DFT results

1. CeNi2Al3 [P6/mmm, #191]: r2SCAN0 net magnetization 0.2 μ_B/atom